Simulation summary

InK₂RbCl₄ (P2/m), +0.75% (001) biaxial strain
functional: DFT-PBEsol
strain-induced change in total energy: 0.243 meV atom⁻¹
direction-averaged in-plane stress σip (positive for tension): 0.163 GPa

cesium hexachloroantimonate (R3̄), +1.2% (0001) biaxial strain
functional: mBEEF
strain-induced change in total energy: 0.265 meV atom⁻¹
direction-averaged in-plane stress σip (positive for tension): 0.261 GPa

wurtzite silicon carbide, uniaxially strained by -0.8% along [11̄00]
functional: PET-OMat-S (machine-learned potential)
strain-induced change in total energy: 0.972 meV atom⁻¹
uniaxial stress (+ tensile, − compressive): -3.745 GPa

anatase titanium dioxide (I4₁/amd), uniaxially strained by +0.5% along [110]
functional: DFT-PBEsol
strain-induced change in total energy: 0.142 meV atom⁻¹
uniaxial stress (+ tensile, − compressive): 0.848 GPa

Rb₃KCl₄F₄ (Amm2), under +1.8% shear between [001] and [100]
functional: DFT-r2SCAN
strain-induced change in total energy: 0.097 meV atom⁻¹
tangential stress: 0.072 GPa

Al₂Ca₃As₄ (C2/c), +2.4% (010) biaxial strain
functional: DFT-r2SCAN
strain-induced change in total energy: 8.864 meV atom⁻¹
direction-averaged in-plane stress σip (positive for tension): 2.228 GPa

r-boron nitride (R3m), +0.75% (0001) biaxial strain
functional: rev-vdW-DF2
strain-induced change in total energy: 3.242 meV atom⁻¹
direction-averaged in-plane stress σip (positive for tension): 7.825 GPa

t-hafnium oxide, under +3.6% shear between [001] and [110]
functional: DFT-PBEsol
strain-induced change in total energy: 1.474 meV atom⁻¹
tangential stress: 1.199 GPa

In2GaAlAs3P (Cm), +1% biaxial strain in the (001) plane
functional: DFT-PBEsol
strain-induced change in total energy: 1.704 meV atom⁻¹
direction-averaged in-plane stress σip (positive for tension): 1.098 GPa

CaSrGe₂Se₄ (P2/m), -1.2% (001) biaxial strain
functional: r²SCAN+rVV10
strain-induced change in total energy: 2.044 meV atom⁻¹
direction-averaged in-plane stress σip (positive for tension): -1.093 GPa

cubic calcium metasilicate perovskite, (110) in-plane biaxial strain of +4.5%, no out-of-plane cell relaxation
functional: DFT (LDA)
strain-induced change in total energy: 61.34 meV atom⁻¹
direction-averaged in-plane stress σip (positive for tension): 22.56 GPa

Bi₂CsF₇ (Cmmm), uniaxially strained by -0.75% along [001]
functional: optB88-vdW
strain-induced change in total energy: 0.429 meV atom⁻¹
uniaxial stress (+ tensile, − compressive): -0.890 GPa

HgIn4Sb4S (R3m), +2% uniaxial strain along [1-100], other dimensions held
functional: DFT-r2SCAN
strain-induced change in total energy: 2.545 meV atom⁻¹
uniaxial stress (+ tensile, − compressive): 1.149 GPa

Al₂CuAgTe₄ (I4̄), (100) in-plane biaxial strain of +3%, no out-of-plane cell relaxation
functional: optB88-vdW
strain-induced change in total energy: 15.75 meV atom⁻¹
direction-averaged in-plane stress σip (positive for tension): 2.596 GPa

PoGa2S4 (I4/m), +2.4% biaxial strain in the (001) plane
functional: DFT-r2SCAN
strain-induced change in total energy: 3.163 meV atom⁻¹
direction-averaged in-plane stress σip (positive for tension): 0.802 GPa

rutile SnO2 (P42/mnm), +2% biaxial strain in the (100) plane, other dimensions held
functional: DFT-r2SCAN
strain-induced change in total energy: 13.40 meV atom⁻¹
direction-averaged in-plane stress σip (positive for tension): 9.032 GPa

HfSeTe (P3m1), +2% biaxial strain in the (0001) plane
functional: r²SCAN+rVV10
strain-induced change in total energy: 7.779 meV atom⁻¹
direction-averaged in-plane stress σip (positive for tension): 2.243 GPa

TlGaSSe (C2/m), +3% uniaxial strain along [100], other dimensions held
functional: SCAN+rVV10
strain-induced change in total energy: 5.661 meV atom⁻¹
uniaxial stress (+ tensile, − compressive): 2.458 GPa

ZnSr₂Te₂F₂ (P4̄m2), (100) in-plane biaxial strain of +3.6%, no out-of-plane cell relaxation
functional: DFT-r2SCAN
strain-induced change in total energy: 21.20 meV atom⁻¹
direction-averaged in-plane stress σip (positive for tension): 3.625 GPa

Cd₅S₂Se₃ (R3m), +0.5% (0001) biaxial strain
functional: PET-OMat-S (machine-learned potential)
strain-induced change in total energy: 0.400 meV atom⁻¹
direction-averaged in-plane stress σip (positive for tension): 0.432 GPa

silver aluminate (P6₃/mmc), uniaxially strained by +2% along [0001]
functional: PET-OMAD-S (machine-learned potential)
strain-induced change in total energy: 5.835 meV atom⁻¹
uniaxial stress (+ tensile, − compressive): 8.389 GPa

Al₂GaN₃ (Imm2), uniaxially strained by +1.5% along [001]
functional: MACE-MPA-0 (machine-learned potential)
strain-induced change in total energy: 1.286 meV atom⁻¹
uniaxial stress (+ tensile, − compressive): 2.537 GPa

Al₃GaN₄ (P4̄m2), -3.6% (001) biaxial strain
functional: OFR2
strain-induced change in total energy: 26.98 meV atom⁻¹
direction-averaged in-plane stress σip (positive for tension): -11.37 GPa

tantalum phosphide (I4₁md), -1.6% (001) biaxial strain
functional: DFT-r2SCAN
strain-induced change in total energy: 10.44 meV atom⁻¹
direction-averaged in-plane stress σip (positive for tension): -6.919 GPa

NbCo4Al (F-43m), +0.75% uniaxial strain along [001]
functional: MACE-MPA-0 (machine-learned potential)
strain-induced change in total energy: 0.330 meV atom⁻¹
uniaxial stress (+ tensile, − compressive): 1.150 GPa

zinc-blende magnesium telluride, +2.4% (001) biaxial strain
functional: DFT-PBEsol
strain-induced change in total energy: 3.753 meV atom⁻¹
direction-averaged in-plane stress σip (positive for tension): 0.732 GPa

RhNaS₂ (P3̄m1), uniaxially strained by +1% along [112̄0]
functional: SevenNet-0 (machine-learned potential)
strain-induced change in total energy: 0.401 meV atom⁻¹
uniaxial stress (+ tensile, − compressive): 0.700 GPa

zinc-blende magnesium selenide, +0.75% (111) biaxial strain
functional: PBEsol+D3
strain-induced change in total energy: 0.725 meV atom⁻¹
direction-averaged in-plane stress σip (positive for tension): 0.591 GPa

manganese (R3̄m), (0001) in-plane biaxial strain of +2%, no out-of-plane cell relaxation
functional: MEAM (force field)
strain-induced change in total energy: 9.072 meV atom⁻¹
direction-averaged in-plane stress σip (positive for tension): 5.494 GPa

CuSi₂P₃ (Imm2), -1% (100) biaxial strain
functional: mBEEF
strain-induced change in total energy: 2.409 meV atom⁻¹
direction-averaged in-plane stress σip (positive for tension): -2.164 GPa

MgCdSi2As4 (I-4), +2.4% uniaxial strain along [110], other dimensions held
functional: DFT-r2SCAN
strain-induced change in total energy: 4.810 meV atom⁻¹
uniaxial stress (+ tensile, − compressive): 2.659 GPa

MgCdZnS3 (P3m1), -3.6% biaxial strain in the (0001) plane, other dimensions held
functional: DFT-PBEsol
strain-induced change in total energy: 28.82 meV atom⁻¹
direction-averaged in-plane stress σip (positive for tension): -5.963 GPa